DFT results

According to BEEF-vdW, ZrPtZn (P-62m) has a density of states within about 0.4 eV of the Fermi level of 0.664 states/eV per atom.
According to SOGGA, a (101) slab of ZrTa2Si2 (P4/mbm) (thickness t = 9.3 Å) has a work function of 3.84 eV.
At the DFT (PBEsol) level, the (100) surface of GdInO3 (Pnma) (8.8 Å film) shows a mean distance to the nearest neighbour of 2.133 Å, a distance between the film's outermost nuclei of 7.470 Å and a shortest distance between two atoms of 2.079 Å.
At the HSE06 hybrid DFT level, BaAuIn2Si (I4mm) (remark: doubtful: it includes the strain energy of another functional's geometry) shows a formation energy of -0.49 eV per atom.
According to DFT-LDA, a (100) slab of TaCo5 (Cmmm) (thickness t = 5.3 Å) has a density of states within about 0.2 eV of the Fermi level of 1.679 states/eV per atom, a spin polarisation near the Fermi level of -63.52 % and a largest spin moment on one atom of 1.648 μB.
According to HSE06 hybrid DFT, a Fe atom occupying a Pt lattice site (FePt) in Ca3PtZn3 (P-1) (1 of 4 replaced) (remark: doubtful: it includes the strain energy of another functional's geometry) has a substitution energy of 3.01 eV.
At the DFT-LDA level, Sc4Ga3Ge (Pmm2) shows a density of states within about 0.4 eV of the Fermi level of 0.739 states/eV per atom.
According to HSE06 hybrid DFT, a neutral vacancy on the Ni sublattice (VNi) in YNi2In (P63/mmc) (supercell of 32 atoms) has a density of states within about 0.4 eV of the Fermi level of 0.490 states/eV per atom.
According to v2-sregTM, the (100) surface of Y2HfRh2 (P4/mbm) (10.4 Å film) has a density of states within about 0.2 eV of the Fermi level of 1.002 states/eV per atom.
According to PET-OMat-S (machine-learned potential), NaRhSe2 (R-3m) has a shear modulus (Hill average) of 25.67 GPa, a Young's modulus (Hill average) of 66.34 GPa, an elastic constant C11 of 118.1 GPa, an elastic constant C12 of 36.06 GPa, an elastic constant C13 of 34.58 GPa and an elastic constant C33 of 59.18 GPa.
According to PET-OMat-S (machine-learned potential), a (110) slab of Y4IrAg3 (P4/mmm) (thickness t = 4.9 Å) has a surface energy of 0.82 J/m².
At the r2SCAN+rVV10 level, P substituting for Se (next to 2 Ag, 3 Ca and 1 Y) in Ca2YAgSe4 (P2/m) (1 in 16) shows a net spin moment of the cell of 1 μB and a largest spin moment on one atom of 0.264 μB.
According to r2SCAN+D3(BJ), a 2D form of VSnPtSe6 (Cm) (2-layer) (remark: doubtful: the gap is so narrow that the bands may be crossed or inverted) has a calculated band gap of 0.10 eV.
At the r2SCAN meta-GGA level, Ti6MoCu (I4/mmm) shows a density of states within about 0.4 eV of the Fermi level of 1.199 states/eV per atom.
At the r2SCAN meta-GGA level, a (11-20) slab of TiNiAl2 (P3m1) (thickness t = 9.8 Å) shows a mean distance to the nearest neighbour of 2.478 Å, a distance between the film's outermost nuclei of 8.806 Å and a shortest distance between two atoms of 2.340 Å.
At the OFR2 level, a (110) surface slab of IrCu (approximately 8 Å in thickness, {110}-oriented in the parent tetragonal frame, silver in place of the outermost copper) shows a work function of 5.02 eV.